First-principles data

B3LYP-D4/C-PCM with no outer waters run on aqueous [Cd(C6H4O2)(OH)(H2O)]⁻ ion, roughly tetrahedral, singlet, ligand bound by 2 phenolic O; ligand, in any protonation state: catecholate finished: O-H bond distance (most positive H) = 0.970 Å, zero point energy E_ZP = 318.3 kJ mol⁻¹, coordination number of Cd = 4